Simulation summary

Compound & Symmetry & Method & Net magnetic moment [μB per atom] \\
\hline
CeIr2B2C & I4/mmm & r2SCAN meta-GGA & 0.0 \\
Na2LiCuS2 & P4/nmm & r2SCAN meta-GGA & 0.0 \\
BaFeF4 & Cmc21 & r²SCAN+U & 0.0 \\
YbIrSn & P-62m & r2SCAN meta-GGA & 0.0 \\
Sr4SiI2Br2 & C2/m & r²SCAN+rVV10 & 0.0 \\
Mg2Mn2AsBr5 & P-3m1 & r²SCAN+U+rVV10 & 0.0 \\
CsTiCl3 & P-6m2 & DFT (PBE) & 0.0 \\
TiWO4 & P21/c & r2SCAN meta-GGA & 0.0 \\
Ni3O4 & Cmmm & r²SCAN+U+rVV10 & 0.0 \\
Mn2FeCl6 & Pnnm & r²SCAN+U & 0.0 \\
Tl2MnI4 & Cmmm & r²SCAN+U+rVV10 & 0.0 \\
Cd3Te2Cl2 & I213 & r²SCAN+rVV10 & 0.0 \\